First-principles data

* non-crystalline HfO2 layer over a non-crystalline InGaZn4O7 underlayer, Hf on Zn's site with added H (charge +3; 3.5 Å into the amorphous InGaZn4O7 from the interface; nearest its centre are H at 1.5 Å, Hf at 1.5 Å and O at 1.9 Å) in a stack: PBEsol on HSE06 geometries (remark: atoms' shifts narrowly missed their lab check; one small model of the interface; includes a wider rearrangement of the stack) initial-state Zn 2p binding energy shift due to the defect, for a single atom 2.6 Å from the defect centre -0.36 eV, initial-state In 3d binding energy shift due to the defect, for a single atom 2.7 Å from the defect centre 0.29 eV, initial-state In 3d binding energy shift due to the defect, for a single atom 2.8 Å from the defect centre 0.21 eV, initial-state O 1s binding energy shift due to the defect, for a single atom 3.3 Å from the defect centre 0.21 eV, initial-state Ga 2p binding energy shift due to the defect, for a single atom 3.4 Å from the defect centre 0.29 eV, initial-state O 1s binding energy shift due to the defect, for a single atom 3.4 Å from the defect centre -0.19 eV